First-principles data

| crystal | symmetry | case | functional | remark | result |
|---|---|---|---|---|---|
| hexagonal SiC | P6<sub>3</sub>mc | Ta on Si's site at the Si core of the Frank partial of vacancy type, 4H polytype, b = 1/4[0001], ξ along ⟨11-20⟩, faulted (0001) plane, lowest-energy core among those searched, 12.3 Å line length per defect | HSE06 on r2SCAN geometries | not checked against measurements | most stable charge state at the dislocation core with the Fermi level at mid-gap 1 e; most stable charge state in the bulk with the Fermi level at mid-gap 1 e; (+1/0) transition level above the bulk valence band maximum for the defect at the dislocation core 1.96 eV; (0/-1) transition level above the bulk valence band maximum for the defect at the dislocation core 2.03 eV; charge transition level ε(+1/0) in the bulk, relative to the VBM 2.51 eV; charge transition level ε(0/-1) in the bulk, relative to the VBM 3.13 eV |
| cubic Ge | Fd-3m | Pt on Ge's site at the Lomer edge dislocation, Burgers vector 1/2⟨110⟩, line along ⟨110⟩, glide plane (001), core structure: 5/7 ring, one defect per 16.1 Å of line | HSE06 on r2SCAN geometries | not checked against measurements; an electronic state is unsure; the crystal between the cell's cores is strongly sheared | thermodynamically stable defect charge state at the core, E<sub>F</sub> at 12% of the band gap above the VBM 0.00 e; stable q (bulk site, E<sub>F</sub> 12% of the way from VBM to CBM) 0.00 e; charge transition level ε(+1/0) in the bulk, relative to the VBM 0.08 eV; charge transition level ε(0/-1) in the bulk, relative to the VBM 0.47 eV; charge transition level ε(-1/-2) in the bulk, relative to the VBM 0.67 eV |
| Na_i in amorphous HfO<sub>2</sub> | - | E<sub>F</sub> halfway between the valence and conduction band edges | r2SCAN+rVV10 on r2SCAN geometries | not checked against measurements; a learned potential made the glass | minimum-energy charge state q 1 e |
| Rh_i in amorphous SrTiO<sub>3</sub> | - | E<sub>F</sub> halfway between the valence and conduction band edges | HSE06 on r2SCAN geometries | not checked against measurements; a learned potential made the glass | minimum-energy charge state q 1 e |
| AlN | P63mc | Cr on Al's site at the threading screw (c-type) dislocation, Burgers vector [0001], line along [0001], lowest core structure found, one defect per 10.0 Å of line | HSE06 on r2SCAN geometries | not checked against measurements | most stable charge state at the dislocation core with the Fermi level at mid-gap -1 e; most stable charge state in the bulk with the Fermi level at mid-gap 0.00 e; (0/-1) transition level above the bulk valence band maximum for the defect at the dislocation core 2.72 eV; (-1/-2) transition level above the bulk valence band maximum for the defect at the dislocation core 3.84 eV; charge transition level ε(+2/+1) in the bulk, relative to the VBM 0.12 eV; charge transition level ε(+1/0) in the bulk, relative to the VBM 2.47 eV |
| cubic AlSb | F-43m | interstitial Cu at the Sb core of the 30° Shockley partial, Burgers vector 1/6⟨112⟩, line along ⟨110⟩, glide plane (111), core structure: glide set, with its core atoms paired along the line, one defect per 17.5 Å of line | HSE06 on r2SCAN geometries | not checked against measurements | most stable charge state at the dislocation core with the Fermi level at mid-gap -1 e; most stable charge state in the bulk with the Fermi level at mid-gap 1 e; charge transition level ε(+1/-1) in the bulk, relative to the VBM 1.24 eV |
| Ni_i in amorphous Si<sub>4</sub>O<sub>5</sub>N<sub>2</sub> | - | E<sub>F</sub> halfway between the valence and conduction band edges | HSE06 on r2SCAN geometries | not checked against measurements; a learned potential made the glass | minimum-energy charge state q 1 e |
| hexagonal ZnO | P6<sub>3</sub>mc | Hg on Zn's site at the threading mixed (a+c) dislocation, b = 1/3⟨11-23⟩, line direction [0001], slip plane (1-100), lowest-energy core found, one defect every 10.4 Å along the line | HSE06 on r2SCAN geometries | not checked against measurements | most stable charge state at the dislocation core with the Fermi level at mid-gap 0.00 e; most stable charge state in the bulk with the Fermi level at mid-gap 0.00 e |
| an extra Ni atom in amorphous ZnSnO3 | - | Fermi level at mid-gap | r²SCAN | not checked against measurements; a learned potential made the glass | minimum-energy charge state q 2 e |
| cubic Si | Fd-3m | Al on Si's site at the perfect screw dislocation, Burgers vector 1/2⟨110⟩, line along ⟨110⟩, core structure: glide set, reconstructed with a double period, one defect per 15.4 Å of line | HSE06 on r2SCAN geometries | not checked against measurements | most stable charge state at the dislocation core with the Fermi level at mid-gap -1 e; most stable charge state in the bulk with the Fermi level at mid-gap -1 e |
| cubic GaAs | F-43m | Ti on Ga's site at the As core of the 30° Shockley partial, Burgers vector 1/6⟨112⟩, line along ⟨110⟩, glide plane (111), core structure: glide set, with its core atoms paired along the line, one defect per 16.0 Å of line | HSE06 on r2SCAN geometries | not checked against measurements | most stable charge state at the dislocation core with the Fermi level at mid-gap -2 e; most stable charge state in the bulk with the Fermi level at mid-gap 0.00 e; charge transition level ε(+1/0) in the bulk, relative to the VBM 0.29 eV; charge transition level ε(0/-1) in the bulk, relative to the VBM 1.17 eV |
| single Sn impurity in hydrogenated a-SiC with 42% H | - | E<sub>F</sub> halfway between the valence and conduction band edges | r²SCAN | not checked against measurements; the glass is a bond-switching model; no lower charge was tried | minimum-energy charge state q 0.00 e |
| Ag_i in amorphous La<sub>2</sub>O<sub>3</sub> | - | E<sub>F</sub> halfway between the valence and conduction band edges | HSE06 on r2SCAN geometries | not checked against measurements; a learned potential made the glass | minimum-energy charge state q 1 e |
| an extra Ge atom in organosilicate glass (SiCOH) with CH2 as a quarter of its bridges | - | Fermi level at mid-gap | r2SCAN+rVV10 on r2SCAN geometries | not checked against measurements; the glass is a bond-switching model; no lower charge was tried | minimum-energy charge state q 0.00 e |
| GaN | P63mc | interstitial O at the threading screw (c-type) dislocation, Burgers vector [0001], line along [0001], lowest core structure found, one defect per 10.4 Å of line | HSE06 on r2SCAN geometries | not checked against measurements | most stable charge state at the dislocation core with the Fermi level at mid-gap 2 e; most stable charge state in the bulk with the Fermi level at mid-gap 0.00 e; (+2/0) transition level above the bulk valence band maximum for the defect at the dislocation core 1.72 eV; (0/-2) transition level above the bulk valence band maximum for the defect at the dislocation core 2.96 eV; charge transition level ε(+2/0) in the bulk, relative to the VBM 1.50 eV; charge transition level ε(0/-2) in the bulk, relative to the VBM 2.81 eV |
| Zn_i in amorphous GeO<sub>2</sub> | - | E<sub>F</sub> halfway between the valence and conduction band edges | r2SCAN+rVV10 on r2SCAN geometries | not checked against measurements; a learned potential made the glass | minimum-energy charge state q 2 e |
| Hf_i in amorphous InGaZnO<sub>4</sub> | - | E<sub>F</sub> halfway between the valence and conduction band edges | r²SCAN | not checked against measurements; a learned potential made the glass; the cell was lower at charge +3, which isn't counted | minimum-energy charge state q 4 e |